Relaxed structures from a DFT study of As on W's site in free-standing monolayer 2H-WSe2

They can include metastable forms and reference structures, such as a clean host or a free molecule. Learned potentials proposed many of the starting structures, and made any amorphous part.

A slab (AsSe72W35, charge -2, net moment 1 μB), relaxed in HSE06:
108
Lattice="19.7233 0 0 -9.8616 17.0809 0 0 0 19" pbc="T T F"
Se 6.575 1.895 7.843
Se 9.862 1.897 7.841
Se 13.15 1.895 7.844
Se 4.928 4.749 7.842
Se 8.218 4.743 7.841
Se 11.506 4.743 7.841
Se 14.795 4.748 7.843
Se -1.65 4.799 7.827
Se 1.649 4.797 7.828
Se -3.288 7.609 7.835
Se 0 7.614 7.837
Se 3.287 7.608 7.834
Se 6.574 7.592 7.841
Se 9.862 7.59 7.84
Se 13.149 7.592 7.841
Se -4.919 10.432 7.835
Se -1.639 10.441 7.835
Se 1.638 10.441 7.835
Se 4.919 10.431 7.835
Se 8.217 10.438 7.842
Se 11.507 10.438 7.843
Se -6.54 13.255 7.834
Se -3.267 13.272 7.837
Se 0 13.279 7.835
Se 3.266 13.271 7.836
Se 6.539 13.256 7.834
Se 9.862 13.296 7.846
Se -8.054 16.074 7.786
Se -4.865 16.104 7.818
Se -1.628 16.125 7.835
Se 1.627 16.125 7.836
Se 4.863 16.103 7.818
Se 8.053 16.074 7.787
Se 3.27 1.899 7.861
Se 16.457 1.898 7.865
Se 0 1.973 7.877
W 4.929 2.849 9.5
W 8.22 2.845 9.5
W 11.504 2.845 9.501
W 14.795 2.849 9.501
W -1.639 2.932 9.5
W 1.645 2.928 9.5
W -3.289 5.729 9.501
W -0.001 5.73 9.5
W 3.289 5.729 9.5
W 6.575 5.695 9.5
W 9.862 5.693 9.5
W 13.149 5.695 9.501
W -4.928 8.545 9.5
W 4.927 8.545 9.5
W 8.219 8.539 9.5
W 11.505 8.539 9.5
W -1.645 8.556 9.5
W 1.645 8.555 9.5
W -6.553 11.369 9.501
W -3.277 11.379 9.501
W 0 11.388 9.501
W 3.277 11.379 9.5
W 6.553 11.369 9.5
W 9.862 11.389 9.5
W -8.16 14.187 9.501
W -4.899 14.216 9.501
W -1.631 14.228 9.501
W 1.631 14.228 9.501
W 4.898 14.215 9.501
W 8.161 14.186 9.5
As 9.865 16.53 9.502
W -6.452 17.057 9.5
W -3.258 17.064 9.501
W 0 17.077 9.501
W 3.257 17.064 9.501
W 6.45 17.051 9.501
Se 3.27 1.899 11.138
Se 16.457 1.898 11.137
Se 0 1.974 11.124
Se 6.575 1.896 11.157
Se 9.862 1.897 11.161
Se 13.149 1.895 11.158
Se 4.928 4.749 11.158
Se 8.217 4.744 11.159
Se 11.506 4.744 11.159
Se 14.795 4.749 11.159
Se -1.649 4.799 11.174
Se 1.649 4.797 11.172
Se -3.288 7.609 11.166
Se 0 7.614 11.163
Se 3.287 7.608 11.166
Se 6.574 7.592 11.159
Se 9.862 7.59 11.16
Se 13.149 7.592 11.16
Se -4.919 10.431 11.166
Se -1.639 10.441 11.166
Se 1.638 10.441 11.166
Se 4.919 10.431 11.166
Se 8.216 10.438 11.158
Se 11.507 10.438 11.158
Se -6.54 13.255 11.167
Se -3.267 13.271 11.165
Se 0 13.279 11.166
Se 3.266 13.271 11.165
Se 6.54 13.255 11.166
Se 9.861 13.295 11.155
Se -8.054 16.075 11.214
Se -4.865 16.105 11.183
Se -1.628 16.125 11.166
Se 1.627 16.124 11.166
Se 4.863 16.103 11.184
Se 8.054 16.073 11.214

A slab (AsSe72W35, charge +1), relaxed in HSE06:
108
Lattice="19.7233 0 0 -9.8616 17.0809 0 0 0 19" pbc="T T F"
Se 6.576 1.899 7.839
Se 9.86 1.904 7.837
Se 13.134 1.904 7.839
Se 16.414 1.911 7.819
Se 0.047 2.089 7.818
Se 4.935 4.747 7.837
Se 8.218 4.747 7.841
Se 11.498 4.75 7.835
Se -1.66 4.793 7.835
Se 14.781 4.756 7.838
Se 1.661 4.857 7.8
Se -3.292 7.605 7.829
Se -0.006 7.624 7.834
Se 3.294 7.617 7.835
Se 6.577 7.592 7.835
Se 9.86 7.593 7.841
Se 13.143 7.592 7.835
Se -4.917 10.421 7.835
Se -1.638 10.441 7.832
Se 1.637 10.444 7.831
Se 4.915 10.424 7.837
Se 8.219 10.437 7.841
Se 11.503 10.439 7.839
Se -6.498 13.233 7.807
Se 6.488 13.216 7.806
Se -3.256 13.269 7.839
Se 0.002 13.282 7.833
Se 3.258 13.277 7.837
Se 8.08 15.994 7.821
Se -4.837 16.093 7.806
Se -1.619 16.131 7.838
Se 1.631 16.132 7.832
Se 4.883 16.123 7.837
Se 3.257 1.87 7.881
Se 9.874 13.33 7.89
Se -8.088 16.062 7.879
W 9.87 0.007 9.503
W 13.118 -0.001 9.501
W 16.364 0.018 9.497
As 19.227 0.289 9.488
W 4.934 2.849 9.499
W 8.218 2.846 9.502
W 11.497 2.856 9.501
W 14.783 2.854 9.499
W 18.029 2.903 9.495
W 1.646 3.025 9.497
W -3.301 5.723 9.499
W 0.008 5.735 9.498
W 3.296 5.725 9.499
W 6.573 5.699 9.501
W 9.861 5.696 9.501
W 13.138 5.698 9.5
W 4.935 8.539 9.501
W 8.214 8.541 9.502
W 11.507 8.543 9.501
W 14.792 8.532 9.499
W -1.652 8.553 9.499
W 1.643 8.559 9.5
W -6.554 11.367 9.5
W -3.273 11.373 9.501
W 0.001 11.388 9.501
W 3.272 11.38 9.502
W 6.553 11.366 9.503
W 9.863 11.386 9.504
W 8.066 14.145 9.503
W -8.062 14.169 9.51
W -4.895 14.215 9.502
W -1.623 14.231 9.502
W 1.63 14.237 9.502
W 4.901 14.209 9.501
W -6.439 16.979 9.496
W -3.258 17.076 9.503
Se 3.254 1.869 11.113
Se 9.871 13.327 11.122
Se -8.089 16.055 11.13
Se 6.574 1.901 11.165
Se 9.86 1.905 11.167
Se 13.137 1.905 11.161
Se 16.417 1.911 11.174
Se 0.051 2.084 11.168
Se 4.933 4.746 11.162
Se 8.217 4.747 11.162
Se -1.659 4.789 11.16
Se 11.5 4.75 11.167
Se 14.782 4.755 11.16
Se 1.66 4.856 11.195
Se -3.292 7.604 11.169
Se -0.007 7.622 11.164
Se 3.293 7.615 11.165
Se 6.577 7.591 11.168
Se 9.861 7.593 11.162
Se 13.144 7.591 11.165
Se -4.916 10.419 11.165
Se -1.638 10.44 11.169
Se 1.637 10.443 11.171
Se 4.914 10.423 11.167
Se 8.218 10.436 11.165
Se 11.506 10.438 11.164
Se -6.492 13.224 11.198
Se 6.488 13.218 11.2
Se -3.256 13.268 11.165
Se 0.003 13.281 11.171
Se 3.258 13.278 11.167
Se 8.084 16.001 11.171
Se -4.845 16.094 11.198
Se -1.619 16.131 11.167
Se 1.633 16.132 11.172
Se 4.887 16.126 11.162

A slab (AsSe72W35, charge +1), relaxed in rev-vdW-DF2:
108
Lattice="19.8263 0 0 -9.9132 17.1701 0 0 0 19" pbc="T T F"
Se 6.61 1.909 7.818
Se 9.913 1.912 7.815
Se 13.208 1.911 7.82
Se 16.509 1.915 7.809
Se 0.051 2.095 7.808
Se -1.665 4.814 7.819
Se 4.961 4.771 7.819
Se 8.262 4.769 7.819
Se 11.562 4.771 7.815
Se 14.862 4.775 7.82
Se 1.671 4.876 7.786
Se -3.308 7.642 7.81
Se 6.612 7.629 7.813
Se 9.914 7.63 7.819
Se 13.214 7.628 7.814
Se -0.004 7.66 7.816
Se 3.312 7.653 7.815
Se -4.942 10.474 7.814
Se -1.646 10.493 7.81
Se 1.646 10.496 7.811
Se 4.942 10.476 7.816
Se 8.262 10.489 7.818
Se 11.565 10.491 7.817
Se -6.535 13.299 7.782
Se -3.276 13.339 7.818
Se 0.003 13.349 7.811
Se 3.276 13.344 7.817
Se 6.525 13.286 7.786
Se 8.123 16.078 7.808
Se -4.871 16.181 7.785
Se -1.629 16.213 7.815
Se 1.64 16.214 7.811
Se 4.91 16.205 7.819
Se 3.277 1.881 7.858
Se 9.922 13.393 7.858
Se -8.142 16.15 7.852
W 9.92 0.005 9.5
W 16.446 0.011 9.505
As 19.335 0.283 9.516
W 4.957 2.861 9.5
W 8.263 2.859 9.5
W 11.559 2.868 9.501
W 14.861 2.866 9.502
W 18.127 2.921 9.505
W 1.666 3.031 9.501
W 6.61 5.727 9.5
W 9.914 5.723 9.5
W 13.209 5.726 9.5
W -3.317 5.75 9.501
W 0.009 5.761 9.501
W 3.315 5.753 9.501
W -1.66 8.597 9.5
W 1.654 8.602 9.5
W 4.963 8.581 9.5
W 8.258 8.582 9.5
W 11.569 8.585 9.499
W 14.869 8.576 9.499
W -6.589 11.425 9.498
W -3.291 11.431 9.498
W 0 11.446 9.5
W 3.291 11.437 9.501
W 6.589 11.423 9.501
W 9.914 11.446 9.499
W -8.118 14.247 9.495
W 8.121 14.212 9.502
W -4.928 14.291 9.497
W -1.632 14.304 9.499
W 1.638 14.309 9.501
W 4.928 14.281 9.502
W -6.484 17.079 9.497
W -3.276 17.164 9.499
W 3.274 17.167 9.502
Se 3.278 1.878 11.14
Se 9.926 13.394 11.14
Se -8.147 16.151 11.135
Se 6.61 1.908 11.181
Se 9.913 1.912 11.186
Se 13.206 1.912 11.183
Se 16.506 1.917 11.2
Se 0.051 2.103 11.207
Se -1.666 4.818 11.186
Se 4.962 4.77 11.182
Se 8.262 4.769 11.18
Se 11.561 4.772 11.185
Se 14.861 4.777 11.182
Se 1.672 4.877 11.217
Se -3.309 7.643 11.189
Se 6.613 7.629 11.187
Se 9.914 7.63 11.18
Se 13.214 7.63 11.184
Se -0.005 7.661 11.185
Se 3.312 7.653 11.185
Se -4.943 10.475 11.183
Se -1.647 10.494 11.188
Se 1.645 10.496 11.19
Se 4.942 10.476 11.186
Se 8.264 10.489 11.181
Se 11.566 10.492 11.18
Se -6.536 13.3 11.21
Se -3.278 13.339 11.179
Se 0.001 13.349 11.189
Se 3.275 13.343 11.186
Se 6.526 13.284 11.218
Se 8.115 16.075 11.208
Se -4.874 16.18 11.212
Se -1.63 16.213 11.184
Se 1.639 16.214 11.191
Se 4.907 16.204 11.187

A slab (AsSe72W35, net moment 1 μB), relaxed in rev-vdW-DF2:
108
Lattice="19.8263 0 0 -9.9132 17.1701 0 0 0 19" pbc="T T F"
Se 6.612 1.907 7.819
Se 9.912 1.91 7.818
Se 13.21 1.91 7.82
Se 16.516 1.911 7.812
Se 0.049 2.1 7.796
Se -1.664 4.819 7.814
Se 4.961 4.772 7.82
Se 8.262 4.77 7.82
Se 11.563 4.771 7.817
Se 14.864 4.775 7.82
Se 1.672 4.869 7.792
Se -3.308 7.644 7.812
Se 6.612 7.629 7.816
Se 9.914 7.63 7.82
Se 13.215 7.631 7.818
Se -0.004 7.66 7.816
Se 3.311 7.654 7.814
Se -4.942 10.478 7.814
Se -1.648 10.495 7.813
Se 1.646 10.496 7.812
Se 4.94 10.476 7.814
Se 8.261 10.488 7.82
Se 11.568 10.491 7.819
Se -6.547 13.308 7.796
Se -3.28 13.341 7.817
Se 0 13.349 7.813
Se 3.277 13.343 7.816
Se 6.532 13.287 7.792
Se 8.119 16.077 7.796
Se -4.885 16.187 7.796
Se -1.632 16.211 7.814
Se 1.64 16.213 7.812
Se 4.908 16.202 7.814
Se 3.287 1.891 7.852
Se 9.919 13.379 7.853
Se -8.176 16.167 7.871
W 9.918 0 9.5
As 19.33 0.287 9.5
W -1.69 2.931 9.5
W 4.96 2.861 9.5
W 8.262 2.861 9.5
W 11.561 2.866 9.5
W 14.865 2.864 9.5
W 1.678 3.015 9.5
W 6.611 5.726 9.5
W 9.914 5.723 9.5
W 13.212 5.726 9.5
W -3.315 5.751 9.5
W 0.005 5.762 9.5
W 3.316 5.76 9.5
W -4.954 8.581 9.5
W -1.658 8.598 9.5
W 1.654 8.601 9.5
W 4.959 8.583 9.5
W 8.259 8.582 9.5
W 11.567 8.585 9.5
W -6.585 11.424 9.5
W -3.293 11.435 9.5
W 0 11.447 9.5
W 3.292 11.437 9.5
W 6.583 11.418 9.5
W 9.915 11.444 9.5
W 8.14 14.21 9.5
W -8.148 14.258 9.499
W -4.924 14.29 9.5
W -1.636 14.304 9.5
W 1.638 14.307 9.5
W 4.925 14.284 9.5
W -6.509 17.098 9.499
W -3.272 17.161 9.5
W 3.276 17.165 9.5
W 6.53 17.168 9.5
Se 3.287 1.89 11.147
Se 9.919 13.379 11.147
Se -8.176 16.167 11.127
Se 6.611 1.906 11.181
Se 9.912 1.91 11.182
Se 13.21 1.91 11.179
Se 16.516 1.912 11.188
Se 0.049 2.1 11.204
Se -1.665 4.819 11.186
Se 4.961 4.772 11.18
Se 8.262 4.769 11.18
Se 11.563 4.771 11.183
Se 14.864 4.775 11.179
Se 1.671 4.869 11.208
Se -3.308 7.644 11.188
Se 6.612 7.629 11.184
Se 9.914 7.63 11.18
Se 13.215 7.631 11.182
Se -0.004 7.66 11.184
Se 3.311 7.654 11.187
Se -4.942 10.478 11.186
Se -1.648 10.496 11.187
Se 1.646 10.496 11.188
Se 4.94 10.476 11.187
Se 8.261 10.488 11.18
Se 11.568 10.491 11.181
Se -6.548 13.308 11.203
Se -3.28 13.341 11.182
Se 0 13.349 11.187
Se 3.277 13.343 11.184
Se 6.531 13.288 11.208
Se 8.119 16.078 11.205
Se -4.885 16.187 11.203
Se -1.632 16.211 11.186
Se 1.64 16.213 11.188
Se 4.908 16.202 11.186

A slab (AsSe72W35, charge -1), relaxed in rev-vdW-DF2:
108
Lattice="19.8263 0 0 -9.9132 17.1701 0 0 0 19" pbc="T T F"
Se 3.294 1.908 7.84
Se 6.614 1.91 7.821
Se 9.913 1.911 7.819
Se 13.213 1.91 7.822
Se 16.534 1.907 7.842
Se -1.661 4.829 7.805
Se 1.661 4.828 7.806
Se 4.956 4.776 7.82
Se 8.262 4.772 7.819
Se 11.565 4.771 7.82
Se 14.87 4.775 7.82
Se -3.305 7.649 7.813
Se 3.305 7.649 7.812
Se 6.609 7.631 7.82
Se 9.913 7.632 7.819
Se 13.218 7.631 7.82
Se 0 7.653 7.817
Se -4.944 10.484 7.814
Se -1.646 10.494 7.813
Se 1.646 10.494 7.813
Se 4.944 10.484 7.814
Se 8.259 10.492 7.821
Se 11.567 10.491 7.821
Se -6.565 13.318 7.807
Se -3.28 13.338 7.816
Se 0 13.347 7.814
Se 3.28 13.338 7.816
Se 6.565 13.318 7.808
Se 9.913 13.364 7.824
Se -8.068 16.16 7.79
Se -4.869 16.188 7.801
Se -1.63 16.21 7.812
Se 1.629 16.21 7.812
Se 4.868 16.188 7.802
Se 8.067 16.159 7.791
Se 0 1.966 7.887
W 9.913 -0.001 9.5
W -1.645 2.948 9.499
W 1.648 2.946 9.499
W 4.957 2.866 9.499
W 8.264 2.864 9.5
W 11.562 2.864 9.5
W 14.87 2.866 9.5
W 6.61 5.725 9.5
W 9.913 5.725 9.5
W 13.217 5.725 9.5
W -3.311 5.759 9.5
W 0 5.759 9.499
W 3.311 5.759 9.5
W -4.953 8.588 9.5
W -1.654 8.598 9.5
W 1.654 8.598 9.5
W 4.953 8.588 9.5
W 8.261 8.584 9.5
W 11.566 8.584 9.5
W -6.587 11.428 9.5
W -3.293 11.436 9.5
W 0 11.446 9.5
W 3.293 11.436 9.5
W 6.587 11.427 9.5
W 9.913 11.447 9.5
W -8.19 14.249 9.5
W 8.191 14.248 9.5
W -4.921 14.288 9.499
W -1.637 14.304 9.5
W 1.637 14.304 9.5
W 4.921 14.288 9.5
As 9.914 16.564 9.5
W -6.473 17.147 9.499
W 6.472 17.144 9.5
W -3.262 17.159 9.5
W 3.261 17.159 9.5
Se 0 1.964 11.11
Se 3.294 1.908 11.158
Se 6.614 1.91 11.178
Se 9.913 1.911 11.181
Se 13.213 1.91 11.178
Se 16.534 1.908 11.158
Se -1.661 4.828 11.194
Se 1.661 4.827 11.193
Se 4.956 4.775 11.179
Se 8.261 4.772 11.18
Se 11.565 4.772 11.18
Se 14.87 4.775 11.179
Se -3.305 7.649 11.187
Se 3.305 7.648 11.187
Se 6.609 7.631 11.179
Se 9.913 7.632 11.18
Se 13.218 7.631 11.18
Se 0 7.653 11.183
Se -4.944 10.484 11.185
Se -1.646 10.494 11.186
Se 1.646 10.494 11.186
Se 4.944 10.483 11.186
Se 8.26 10.492 11.178
Se 11.567 10.492 11.178
Se -6.565 13.318 11.192
Se -3.28 13.338 11.183
Se 0 13.347 11.186
Se 3.279 13.338 11.183
Se 6.565 13.318 11.192
Se 9.913 13.364 11.175
Se -8.068 16.159 11.21
Se -4.87 16.188 11.198
Se -1.63 16.21 11.188
Se 1.629 16.209 11.188
Se 4.868 16.188 11.199
Se 8.066 16.159 11.21

A slab (AsSe72W35, charge -2, net moment 1 μB), relaxed in rev-vdW-DF2:
108
Lattice="19.8263 0 0 -9.9132 17.1701 0 0 0 19" pbc="T T F"
Se 3.29 1.907 7.841
Se 6.61 1.906 7.822
Se 9.913 1.908 7.819
Se 13.217 1.906 7.823
Se 16.538 1.906 7.843
Se -1.656 4.816 7.807
Se 1.655 4.816 7.807
Se 4.953 4.773 7.822
Se 8.26 4.769 7.82
Se 11.567 4.769 7.821
Se 14.873 4.772 7.822
Se -3.303 7.645 7.814
Se 0 7.65 7.817
Se 3.303 7.645 7.814
Se 6.607 7.633 7.82
Se 9.913 7.633 7.819
Se 13.219 7.633 7.82
Se -4.944 10.486 7.814
Se -1.646 10.494 7.814
Se 1.646 10.494 7.814
Se 4.944 10.486 7.814
Se 8.26 10.497 7.822
Se 11.567 10.497 7.823
Se -6.57 13.326 7.811
Se -3.282 13.341 7.816
Se 0 13.348 7.813
Se 3.283 13.341 7.816
Se 6.57 13.326 7.811
Se 9.913 13.375 7.83
Se -8.088 16.16 7.766
Se -4.887 16.189 7.795
Se -1.636 16.209 7.814
Se 1.636 16.209 7.815
Se 4.887 16.189 7.796
Se 8.088 16.16 7.767
Se 0 1.972 7.86
W -1.654 2.941 9.501
W 1.656 2.94 9.501
W 4.956 2.863 9.499
W 8.263 2.86 9.499
W 11.564 2.86 9.499
W 14.871 2.863 9.5
W 6.608 5.726 9.499
W 9.913 5.725 9.499
W 13.218 5.726 9.499
W -3.304 5.755 9.5
W 0 5.754 9.5
W 3.303 5.755 9.5
W -4.952 8.589 9.499
W -1.653 8.598 9.499
W 1.653 8.598 9.499
W 4.952 8.589 9.499
W 8.261 8.587 9.499
W 11.566 8.587 9.499
W -6.586 11.431 9.5
W -3.292 11.438 9.499
W 0 11.447 9.499
W 3.292 11.438 9.499
W 6.586 11.431 9.5
W 9.913 11.454 9.5
W -8.195 14.264 9.501
W -4.923 14.293 9.5
W -1.638 14.302 9.499
W 1.638 14.302 9.499
W 4.923 14.293 9.5
W 8.195 14.264 9.501
As 9.913 16.644 9.502
W -6.481 17.146 9.5
W 6.48 17.145 9.501
W -3.275 17.153 9.499
W 0 17.167 9.499
W 3.275 17.153 9.5
Se 0 1.973 11.143
Se 3.291 1.907 11.159
Se 6.61 1.906 11.177
Se 9.913 1.908 11.179
Se 13.216 1.906 11.178
Se 16.537 1.906 11.159
Se -1.656 4.817 11.195
Se 1.656 4.816 11.194
Se 4.954 4.773 11.177
Se 8.26 4.77 11.177
Se 11.566 4.77 11.177
Se 14.872 4.773 11.178
Se -3.303 7.646 11.185
Se 3.304 7.645 11.185
Se 6.608 7.633 11.177
Se 9.913 7.633 11.178
Se 13.218 7.633 11.178
Se 0 7.651 11.182
Se -4.944 10.486 11.184
Se -1.646 10.494 11.185
Se 1.646 10.494 11.185
Se 4.944 10.486 11.184
Se 8.259 10.497 11.176
Se 11.567 10.497 11.177
Se -6.57 13.325 11.189
Se -3.282 13.341 11.183
Se 0 13.348 11.185
Se 3.282 13.34 11.183
Se 6.57 13.325 11.189
Se 9.913 13.375 11.172
Se -8.089 16.161 11.233
Se -4.887 16.189 11.204
Se -1.636 16.209 11.184
Se 1.635 16.209 11.185
Se 4.886 16.189 11.206
Se 8.088 16.16 11.234
